DFT results

We ran DD-PBE0 on HSE06 geometries on As on Si's site next to Cl on C's site in 4H-SiC (P63mc) (4H polytype, charge -1, spin 1/2, on the hexagonal site of C and the hexagonal site of Si, about C1 symmetry, nucleus: Cl with 2 Si at 2.12 to 2.40 Å, part of the defect, 2.4 Å from the atom with the most spin) (remark: the isotropic part lacks core polarization) and found that its Fermi contact term for ³⁵Cl is 16.8 MHz and its b(³⁵Cl) (with A∥ = a + 2b) is 2.92 MHz.